Computed values

dielectric-dependent r²SCAN hybrid on r²SCAN geometries run on Si in Fd-3m, interstitial He at the 90° Shockley partial, Burgers vector 1/6⟨112⟩, line along ⟨110⟩, glide plane (111), core structure: glide set, with the single-period reconstruction, one defect per 15.4 Å of line (remark: the same calculation in r2SCAN missed its lab check; the clean core has a lower form, which was corrected for) finished: defect–dislocation interaction energy at defect charge q = 0, with attraction counted as positive = 0.39 eV
r²SCAN+rVV10 + harmonic transition-state theory on rescaled r²SCAN geometries and vibrations run on ruthenium(IV) oxide in P4_2/mnm, C_i diffusion, in the fastest direction, along [001], under 1 bar each of CH4 and H2, as if the solution stayed dilute and no compound formed (remark: not checked against measurements; run without spin, though r2SCAN would give the crystal moments; one hop wasn't confirmed by a DFT saddle, so a barrier may be higher) finished: log10 permeability in atoms/(m·s) at 100 °C = -34.5, log10 permeability in atoms/(m·s) at 400 °C = -7.1, log10 permeability in atoms/(m·s) at 800 °C = 5.8
B3LYP-D4/C-PCM run on second transition state in the aqueous cleavage of the B-O bond of B(OH)F-OSi(OH)3 (a cluster model of borosilicate glass) by HF2⁻ with NH4⁺, 3 further explicit waters, etchant at 1 mol/L, its parts already together, associative path; at this point: H transfer finished: d(B–O) for the bond to the leaving group = 1.526 angstrom, imaginary frequency (absolute value) = 568 cm-1
r2SCAN meta-GGA run on non-crystalline In-Ga oxide of metal composition In:Ga = 3:1, Ga atom (bonded to 4 O; 3.56 Å from the defect) at interstitial H (charge -1; as H on metal; nearest metals Ga at 1.6 Å, In at 2.4 Å, In at 3.1 Å, In at 3.3 Å and Ga at 3.6 Å) (remark: such values missed their lab check; a learned potential made the glass; usually not the lowest form at this charge; includes a lasting rearrangement of the glass) finished: ⁷¹Ga QCC (C_Q) = -15.0 MHz, electric field gradient asymmetry parameter = 0.80